DFT results

The initial uptake of tricarbonyl(2,3-dimethylbutadiene)ruthenium after the inhibitor butylphosphonic acid (100 Pa; a full layer wherever it stays) on clean Ru(0001) vs. amorphous SiO2 with 4.1 OH/nm² (p_precursor = 10 Pa) was studied in transition-state theory on optB88-vdW//r2SCAN+rVV10 (no better than guessing on published processes) (remark: r2SCAN+rVV10 missed its lab check on sticking probabilities; first steps on ideal surfaces, not a film's selectivity; one patch of a glass that a learned potential made; the slab has a lower form; this approach missed its lab check on selectivity; uptake on Ru(0001) is rough; uptake on SiO2 may be too high), where its decadic logarithm of the uptake rate ratio r(Ru(0001))/r(SiO2) at 150 °C equals -54.1 and its decadic logarithm of the uptake rate ratio r(Ru(0001))/r(SiO2) at 250 °C equals -44.1.